DFT results

r2SCAN meta-GGA gives the (10-14) surface of Ba3SrNb2O9 (space group P63/m) (remark: may be polar) a specific surface energy of 1.1 J/m2.